Calculated properties

Cs2NaInH6 (Fm-3m) was studied in r2SCAN + spin-orbit coupling, where its hole-band spin splitting equals 0.00 meV, its α (VB spin splitting) equals 0.00 eV Å, its CB spin splitting equals 0.00 meV and its spin-splitting coefficient αCB equals 0.00 eV Å.

KBa2Ga2F11 (I4/mmm) was studied in DFT (r2SCAN), where its non-SOC r2SCAN band gap equals 7.33 eV.

C10H9BrN4S (P-1) was studied in r2SCAN+rVV10, where its average QTAIM atomic volume of C equals 9.8 Å^3, its average QTAIM atomic volume of H equals 6.0 Å^3, its average QTAIM atomic volume of N equals 13.1 Å^3, its average QTAIM atomic volume of S equals 30.5 Å^3 and its average QTAIM atomic volume of Br equals 35.5 Å^3.

Within DFT (r2SCAN), Sc3Hf3TaN8 (R-3m) is found to have an interband imaginary permittivity ε″ at 3 eV of 5.6 and an interband imaginary permittivity ε″ at 5 eV of 4.2.

Within DFT (r2SCAN), MnAg2Au5 (I4/mmm) is found to have a heat of formation of -0.15 eV/atom.

Within DFT (r2SCAN), BaZnIn4 (Cmcm) is found to have a perceptual lightness L* of 87, an a* (CIELAB colour) of 1, a b* of 2 and a CIELAB chroma C* of 2.

Within r2SCAN+rVV10, TlCeP2Se6 (P21/c) is found to have an absolute local spin moment on Ce including SOC of 1.00 μB and a net spin moment with SOC of 0.99 μB per formula unit.

Within r2SCAN+rVV10, Fr2RbYCl6 (Fm-3m) is found to have a ΔE_hull of 20 meV atom⁻¹, a density of 3.80 g/cm3 and a formation energy E_f calculated with spin–orbit coupling (SOC) of -2.503 eV/atom.